When CdZn₂Pd₆V₃ (Cmmm, no. 65) is calculated with HSEsol, the calculated energy band gap is 0.00 eV.

When In3GaAlAs5 (Cm) is calculated with HSE06, the atomic volume is 26.1 Å3/atom.

When L10 PtV is calculated with PBEsol, the density of electronic states g(E) within roughly 0.2 eV on either side of the Fermi level is 0.673 states/eV per atom, the mean Fermi speed is 4.694 10⁵ m/s, the Voigt–Reuss–Hill shear modulus is 159.1 GPa, the E_Hill is 399.4 GPa, the elastic constant C11 is 587.7 GPa and the elastic constant C12 is 73.79 GPa.

When CsRbI₂S₆ (Pm, no. 6) is calculated with HSE06, the effective mass of electrons is 0.52 m_0.